First-principles data

A top Y atom (originally bonded to 5 O) carrying 3 Cl and 2 PMe3 (the surface has 3 H on its O atoms) on bare (111) facet of bixbyite-structured Y2O3 (1.94 nm² cell) was studied in r2SCAN+rVV10 (remark: a state may be metastable), where its Bader charge of the Y atom equals 2.17 e, its total Bader charge of the ligands equals -2.40 e, its outward displacement of the Y atom equals 0.99 Å, its length of the Y atom's shortest bond to the surface equals 2.17 Å and its number of the Y atom's remaining bonds to the surface equals 3.
a wurtzite-phase Al0.67Sc0.33N(0001) layer between two molybdenum (110) contacts held at the same potential (8 cation planes thick, ordered alloy with zigzag chains of the rarer cation, bcc Mo strained to fit the film, abrupt single-domain model, with Al in place of the metal of the electrode's first plane at its top interface, polarized toward the top interface) was studied in RPBE on r2SCAN+rVV10 geometries (remark: the same calculation in HSE06 missed its lab check; an electrode reconstructed), where its electron barrier (interface that the polarization points away from) equals 0.91 eV, its electron barrier (interface that the polarization points toward) equals 1.21 eV, its hole barrier (interface that the polarization points away from) equals 2.10 eV and its hole barrier (interface that the polarization points toward) equals 1.80 eV.
tetragonal P42/nmc Hf0.75Zr0.25O2 with Ge substituting 3.12% of the cations (stress-free, one quasi-random Hf23Zr8GeO64 cell) was studied in DFT (PBEsol) (remark: not checked against measurements), where its theoretical band gap (counting any defect levels) equals 4.3 eV.
An ordered monolayer of the sulfonic acid C18H38O3S (R-SO3H → RSO3* + ½ H2, R = octadecyl) on clean TiN(100) surface (3.2 molecules per nm², 2 per cell) was studied in optB88-vdW on rev-vdW-DF2 geometries (remark: this kind of calculation missed its lab check; such changes were mostly too negative; noisy by about 0.05 eV), where its change in work function on coating equals 0.56 eV.
A surface Al atom (bonded to 3 N and F; 1.8 Å below the adsorbate-free surface's top heavy atom; one of 2 alike) beside intact adsorbed PH3 on AlN(0001) with 3/4 ML of F (1 ML = one per top-layer Al atom) (coverage 1.00 per nm²) was studied in PBEsol ΔSCF on r2SCAN+rVV10 geometries (remark: its lab check passed, but had no case like this; the slab has an unscreened polarization field; the slab's own field lowers the top's lines by roughly 0.55 eV against the substrate's; a bond of the surface opens), where its core-level Al 2p3/2 binding-energy shift (relative to the substrate's own line) equals 0.86 eV.
Within rev-vdW-DF2, Al(dmap)(CH3)2 adsorbed on Al-terminated Ni2Al3(10-11) (dmap: 1-dimethylamino-2-propoxide) is found to have a zero-point energy change on adsorption of 0.02 eV, a net Bader charge on the adsorbate of -0.32 e, a work function change on adsorption (one adsorbate per 1.93 nm²) of -0.90 eV and a highest harmonic wavenumber of the adsorbate of 3051 cm-1.
Within rev-vdW-DF2 on r2SCAN+rVV10 geometries, the reaction Si-H + HBr → Si-Br + H2 of one molecule with one Si-H bond in amorphous Si52N56H16 (a model of Si-rich SiN:H at 13 at.% H concentration) (at one 1.48 Å bond picked for a low transition state, with the attacked Si bonded to 1 H and 3 N, and the leaving H to 1 Si) (remark: not checked against measurements; the glass is a bond-switching model) is found to have an energy of the molecule beside the bond before it reacts (relative to the free gas and the empty glass) of -0.40 eV.
Within r2SCAN on HSE06 geometries, the V_{O}–Ti_{Mg} center in MgO (charge +1, spin 1/2, about C2v symmetry, nucleus: Mg with 5 O at 2.06 to 2.14 Å, 3.0 Å from the atom with the most spin, mean of 2 alike) is found to have a quadrupole coupling eQVzz/h of ²⁵Mg of 1.47 MHz and a net spin on the atom (in its Voronoi cell) of -0.005 electrons.
Within r2SCAN+rVV10, a cluster of 5 nickel atoms on a bare (10-10)-oriented wurtzite ZnO substrate (lowest heaped or upright form) is found to have a shortest Ni-Ni distance within the cluster of 2.28 Å, a shortest distance to a surface O atom of 1.98 Å, a net Bader charge on the cluster of 0.90 e, a net Hirshfeld spin moment on the cluster of 5.1 μB and an adhesion energy against the free cluster frozen in this shape (positive if bound) of 5.97 eV.
the transformation of HOCl plus GeH(OH)2(SiH3) into HCl plus GeH(OH)2(OSiH3) under aqueous conditions (undissociated molecules at 1 mol/L in pure water, no explicit solvent) was studied in r2SCAN-D4/SMD//B3LYP-D4 (remark: checked against only a few measurements), where its Gibbs energy of reaction at 25 °C equals -366.2 kJ/mol.
The reaction Hf* + 4 F* + 4 Ga(NMe2)3(g) → Hf vacancy + Hf(NMe2)4(g) + 4 GaF(NMe2)2(g) at a top Hf atom (originally bonded to 6 F) on HfOF2 in the amorphous phase (1.39 nm² cell) was studied in HSE06-D3(BJ)//r2SCAN+rVV10 (remark: r2SCAN+rVV10 missed its lab check on which materials etch; one site of one small amorphous model), where its overall reaction energy per atom removed equals 4.32 eV.
a non-defective Hf–O linkage near the a-HfO2/a-SiO2 heterointerface (model 2) (0.9 Å into the amorphous HfO2 from interface 1, total charge 0, reaction: among the atoms of Hf-O + H2, a step that breaks Hf-O and H-H and forms Hf-O, Hf-H, Hf-O and O-H) was studied in r2SCAN + harmonic transition-state theory (remark: one path at one site in one model; a more direct path may be much lower; may include a change elsewhere in the stack; only H's modes are counted; no tunnelling; not checked against measurements), where its kinetic isotope effect on the forward rate, hydrogen over deuterium (at 125 °C) equals 1.3 and its kinetic isotope effect on the forward rate, hydrogen over deuterium (at 400 °C) equals 1.5.
Within r2SCAN+rVV10, a gain peak (mostly the C-H stretch of CH3 bonded to N) in the infrared difference spectrum (after less before, reacting groups only, field normal to the surface, 20 cm-1 line width) of the step SiMe3(NMe2) → SiMe3* + NMe2* on pristine Cu(111) (0.9 nm² cell) (remark: such values missed their lab check in r2SCAN+rVV10; the product may have lower forms) is found to have a harmonic wavenumber of 2975 cm-1.
Within r2SCAN+rVV10, a single H atom on free-standing single-layer 1H-WS2 with a monovacancy in the upper S plane (remark: barely checked against measurements) is found to have an energy relative to an adatom on the pristine sheet (at its deepest site) of -2.03 eV.
An O atom (bonded to 4 Al at 1.78 to 2.16 Å; 5.2 Å into the amorphous Al2O3 from the electrode's outer plane) in a stack of amorphous Al2O3 sandwiched between TaN(001) electrodes was studied in DFT (r2SCAN) (remark: one small model of the interface; the stack has a lower, rebuilt form), where its Bader charge of O (ground state) equals -1.74 e and its gain of electrons on the atom with a core hole (in the bands within about 1 eV of the Fermi level) equals 0.00.
An ordered monolayer of the carboxylic acid C11H5F17O2 (R-COOH → RCOO* + ½ H2, R = 1H,1H,2H,2H-perfluorodecyl) on clean rhenium (0001) surface was studied in r2SCAN+rVV10 on rev-vdW-DF2 geometries (remark: not checked against measurements; a small difference, which magnifies errors), where its reaction energy per added molecule (on going from 2.54 to 3.05 per nm², negative if favourable) equals -3.0 eV and its reaction energy per added molecule (on going from 3.05 to 3.81 per nm², negative if favourable) equals -2.6 eV.
Within LAK on r2SCAN geometries, a Ga atom (bonded to 4 O; 3.78 Å from the defect) at an O vacancy (charge 0; the missing O was bonded to 2 In, 1 Ga and 1 Zn; nearest metals Zn at 1.7 Å, In at 2.1 Å, In at 2.1 Å, Ga at 2.5 Å and In at 3.3 Å) in a-InGaZnO (In:Ga:Zn = 1:2:1) (remark: such values missed their lab check; a learned potential made the glass) is found to have a quadrupole coupling C_Q of ⁷¹Ga of 13.2 MHz.
Within CCSD(T)//ωB97X-D3(BJ), the gas-phase ion-pair formation e⁻ + Ti(OMe)4 → Ti(OMe)3⁺ + OCH3⁻ + e⁻ (remark: not checked against measurements) is found to have a thermochemical threshold energy at 0 K of 9.18 eV.
Within hybrid DFT (HSE06), C on Si's site near the interface of nitrided SiO2 on the polar faces of 4H-SiC (5.8 Å into the 4H-SiC from interface 1, the Si face, (0001), of 4H-SiC against nitrided SiO2) (remark: one site in one model; one charge is only metastable; this method missed its lab check) is found to have a transition level above valence band of 4H-SiC (+2/+1) of -0.37 eV, a transition level above valence band of 4H-SiC (+1/0) of -0.11 eV, a transition level above valence band of 4H-SiC (0/-1) of 3.48 eV, a transition level above valence band of 4H-SiC (0/-2) of 3.40 eV and a transition level above valence band of 4H-SiC (-1/-2) of 3.33 eV.
aqueous Si(CH2Cl)(CH3)2-OSiH3 (before any attack on the bond shown by the dash) was studied in B3LYP-D4/C-PCM, where its Si-O distance (bond to the leaving group) equals 1.657 Å.
The recoil ejection of InBr from the surface of initially bare amorphous InGaZnO4, with O replaced by 2 Br at 3.4 per nm² (kick along the outward normal to the group InBr as a whole, which has 3 In-O and 2 In-Br bonds to the surface and whose In lies 1.86 Å below the highest atom, 1.16 nm² cell at 0 K, one trajectory after a recoil of 8.879 eV) was studied in r2SCAN molecular dynamics (remark: a learned potential made the glass), where its gain in potential energy (at 20.04 fs) equals 1.07 eV, its gain in potential energy (at 38.04 fs) equals 2.27 eV, its gain in potential energy (at 59.04 fs) equals 3.38 eV, its gain in potential energy (at 86.04 fs) equals 4.35 eV, its gain in potential energy (at 116.04 fs) equals 5.18 eV and its gain in potential energy (at 152.04 fs) equals 5.76 eV.
A freestanding 0.63-nm-diameter nanowire oriented along the [100] direction of tetragonal Pt2Si [I4/mmm, no. 139] (8 atoms per repeat, as Pt5Si3, 300 K, current along the wire) was studied in RPBE on rescaled r2SCAN geometries (remark: not checked against measurements; partly reconstructed from the ideal cut), where its ballistic conductance (Fermi level shifted by -0.2 eV) equals 3.27 G₀, its ballistic conductance (Fermi level shifted by -0.1 eV) equals 3.44 G₀, its ballistic conductance (Fermi level shifted by +0.1 eV) equals 1.94 G₀ and its ballistic conductance (Fermi level shifted by +0.2 eV) equals 2.00 G₀.
TiBr(ad) → Ti(ad) + Br(ad) on the Al-terminated Al3Ti(110) slab pre-dosed with 5.7 Al(CH3) per nm² (1.4 nm² cell) was studied in harmonic transition-state theory on rev-vdW-DF2 (remark: this method missed its lab check on clean surfaces' barriers; the layer rearranges into a lower form than its reference; the layer has a lower arrangement that the search missed; the barrier may be too high, as the path starts above the reactants' lowest state; the saddle has no imaginary mode on a rigid slab; counts from the reactant's rearranged layer; the top may be too high, as its layer is in a higher form than the reactant's; the search may have missed a lower arrangement of the layer), where its log10 of the forward rate constant in s⁻¹ (200 °C) equals -2.7, its log10 of the forward rate constant in s⁻¹ (300 °C) equals -0.1 and its log10 of the forward rate constant in s⁻¹ (400 °C) equals 1.8.
Within r2SCAN+rVV10, a shorted capacitor of polar (Pca21) Hf0.5Zr0.5O2 (001) between O-ended RuO2(100) electrodes (8 cation planes thick, ordered alloy, rutile RuO2 strained to fit the film, abrupt single-domain model, polarization counted from cubic fluorite, with 1/2 O removed and 1/2 N added for each outermost cation at its top interface, polarized away from the top interface) (remark: not checked against measurements; an electrode reconstructed; sensitive to spin; sensitive to spin in the reference capacitor; the reference film became distorted at an interface) is found to have a shift of the top interface's electron barrier from the stoichiometric interface's of -0.79 eV.